Simulation summary

Zn2Si2Sb3As [C2] by HSE06 hybrid DFT => calculated E_gap 1.1 eV
Li6TePo2 [Immm] by HSE06 hybrid DFT => calculated E_gap 2.9 eV
ordered Mg0.5Zn0.5Se [Pmn21] by HSE06 hybrid DFT => calculated E_gap 2.4 eV
Hf3ZrC2S2 [P3m1] by HSE06 hybrid DFT => calculated E_gap 0.0 eV
scheelite-type yttrium orthovanadate, -3% biaxial strain in the (100) plane, other dimensions held by DD-RSH-CAM => calculated E_gap 5.8 eV; vs measured: unstrained YVO4 (I41/amd): band gap 3.7 eV (host lattice of activated phosphor)
WAl3 [P4/mmm] by HISS => calculated E_gap 0.0 eV
Li2LaScTe4 [P2/m] by HSE06 hybrid DFT => calculated E_gap 1.5 eV
LaPtSn [P-6m2], -1.2% biaxial strain in the (11-20) plane by rMS-RPBEl => calculated E_gap 0.0 eV
MgCdZn2Te4 [P-42m] by HISS => calculated E_gap 2.5 eV
BaCaAg2AsP [C2/m] by HSE06 hybrid DFT => calculated E_gap 0.6 eV
KLi2SbSe3S [Cm] by HSE06 hybrid DFT => calculated E_gap 2.4 eV
GaBNAs [Amm2] by HSE06+D3(BJ) => calculated E_gap 2.4 eV
RhCu2Ga [P4/mmm], +3% uniaxial strain along [110], other dimensions held by r2SCAN+SOC => calculated E_gap 0.0 eV
C2I4S2 [P21/c] by evGW0@r2SCAN => calculated E_gap 2.9 eV
LiC2O2 [C2/m], +1% biaxial strain in the (010) plane by DFT-LDA => calculated E_gap 2.2 eV
ordered GeSe0.5Te0.5 [R3m], -1.5% uniaxial strain along [1-100] by r2SCAN0 => calculated E_gap 0.8 eV
Nb2TaMo [C2/m] by r2SCAN+SOC => calculated E_gap 0.0 eV
MgNi2Al [P4/mmm], +2.25% uniaxial strain along [110] by PBEsol+DMFT => calculated E_gap 0.0 eV
Mg2HgZn2Se5 [R3m], on the lattice of Mg2HgZn2S5 by RS-DDH => calculated E_gap 2.1 eV
AgTl3P2Se2 [P-4m2], on the lattice of AgIn3P2Se2 by HSE06 hybrid DFT (remark: doubtful: the run may have ended in a false, metastable or unconverged electronic or spin state) => calculated E_gap 0.2 eV
BaCaZnAg [Amm2] by WC => calculated E_gap 0.0 eV
ZnBeSe2 [I-42d], +4.5% shear strain between [110] and [001] by HSE06 hybrid DFT => calculated E_gap 3.4 eV
Zn3Cd2In2S8 [F222], -3.6% biaxial strain in the (001) plane by BEEF-vdW => calculated E_gap 1.3 eV
NbW2Mo9 [Immm], +0.75% biaxial strain in the (010) plane by HSE06 hybrid DFT => calculated E_gap 0.0 eV
Lu4SiGe3O14 [R-3m] by DD-r2SCANH+SOC => calculated E_gap 6.8 eV
La2Cu [Pnnm] by BLYP => calculated E_gap 0.0 eV
Cs3RbAs4H4 [P1], at 3 GPa by r2SCAN meta-GGA => calculated E_gap 0.7 eV
KLaCs2I6 [R3], on the lattice of KLaTl2I6 by HSE06 hybrid DFT => calculated E_gap 4.6 eV
K3ScNb2O8 [P-3m1] by B3LYP+SOC => calculated E_gap 5.9 eV
zinc selenide by HSE06 hybrid DFT => calculated E_gap 2.4 eV; vs measured: band gap 2.7 eV (bulk)
Cd4Hg2Se2TeS3 [C2], at 2 GPa by r2SCAN+rVV10 => calculated E_gap 0.7 eV
LaLi5F8 [I-4m2] by HSE06 hybrid DFT => calculated E_gap 9.6 eV